Computed values

| Formula | Symmetry | System | Theory | Remark | Result |
|---|---|---|---|---|---|
| Co3O4(OH)2 | Pnma | - | r2SCAN+U | - | density 5.38 g/cm³; ΔE vs. competing phases 50 meV atom⁻¹ |
| Cs2Sc9Te12 | P-31m, #162 | - | r2SCAN+rVV10 | - | V/N 31.5 A^3/atom |
| Be12CON6(01-12) surface | R-3, #148 | - | r2SCAN | - | ionization potential (IP) 4.71 eV |
| RbK3Sc36Zr16O8 | P-6m2, #187 | - | r2SCAN | - | V/N 21.8 A^3/atom |
| Mg7Be8Sn16GeP32 | P-4, #81 | - | r2SCANh | - | magnetic moment per atom 0.00 Bohr magnetons per atom |
| Ba2In2Se5 | Pna2_1, #33 | - | r2SCAN+rVV10 | - | E_f -1.48 eV atom⁻¹ |
| Mn2Ga5(110) surface | P4/mbm, #127 | - | r2SCAN | - | work function φ 4.41 eV |
| Pd9Ti12Se8S16 | R-3m, #166 | - | r2SCAN | - | E_f -1.12 eV atom⁻¹ |
| KSrB3O6 | C222_1, #20 | - | r2SCAN | - | magnetic moment per atom 0.00 Bohr magnetons per atom |
| NaSrPaZrO6 | P-1, #2 | - | HSE06 | - | theoretical Eg^dir 5.45 eV; theoretical fundamental gap including spin–orbit effects 5.09 eV |
| Sc3Al2 | P4_2/mnm, #136 | - | PBEsol | - | E_f -0.35 eV atom⁻¹ |
| NiPd3S4 | P42/m | interstitial H | a hydrogen-like model (on r2SCAN's band mass) | a hydrogen-like estimate | position of the defect's donor level below E_CBM 0.02 eV; depth of the deepest CTL from the closest band edge 0.02 eV |
| GdHf7HO15 | P1, #1 | - | r2SCAN | - | E_f -3.59 eV atom⁻¹ |
| Ca2SnON2 | P-3m1 | - | HSE06 | - | theoretical Eg^dir 3.55 eV; theoretical fundamental gap including spin–orbit effects 3.36 eV |
| TlGaO2 | R32, #155 | - | r2SCAN | - | G-modulus 23 GPa; elastic modulus 61 GPa |
| Mg3ZnBe4Te8 | P1, #1 | - | r2SCAN+rVV10 | - | V/N 26.9 A^3/atom |